Simulation summary

Within a mean-field microkinetic model on RPBE//rev-vdW-DF2 (worse than guessing on published processes), Ru deposition on an Ru(0001) substrate by thermal ALD with sequential exposures to RuF5 and then Zn(C2H5)2 (doses: 10 Pa for 2 s then 100 Pa for 10 s, with 5 s purges) (remark: this model missed its lab check; no growth of Ru; that may be false, as this functional puts deposition too far uphill) is found to have a net Ru GPC at 100 °C of 0.00 atoms/nm², a net Ru GPC at 200 °C of 0.00 atoms/nm², a net Ru GPC at 300 °C of 0.00 atoms/nm² and a net Ru GPC at 400 °C of 0.00 atoms/nm².
Within ωB97M-V//r²SCAN+rVV10, hexafluoroacetylacetone (enol) adsorbed on amorphous Al2O3 with 7.2 OH per nm² (1.11 nm² cell) (remark: not checked against measurements; one patch of a glass that a learned potential made; the slab has a lower form) is found to have a molecular adsorption energy (negative if bound) of -1.29 eV.
The reaction O-H* + HfCl4 → O-HfCl3* + HCl on hydroxylated monoclinic HfO2(-111), with 2.3 terminal OH and 2.3 bridging OH per nm² (1.31 nm² cell, gas at 10 Pa) was studied in transition-state theory on HSE06-D3(BJ)//r²SCAN+rVV10 (remark: r2SCAN+rVV10 missed its lab check on sticking probabilities; the saddle may be that of another motion; with estimated vibrations), where its Arrhenius activation energy for reaction from the adsorbed state (250 °C) equals 0.55 eV, its log10[k(250 °C)/s⁻¹] for the adsorbed precursor state reacting equals 7.1, its log10 of the reverse rate constant in s⁻¹ at 250 °C equals 12.7 and its log10 γ (γ = reaction probability per collision) at 250 °C equals 0.0.
isolated Y adatom on an unsupported hBN monolayer was studied in r²SCAN+rVV10 (remark: the conduction band edge is a weakly bound state; such values missed their lab check), where its charge-state transition level (2+/+) under the CBM equals 6.32 eV and its donor ionization energy (+/0) equals 3.09 eV.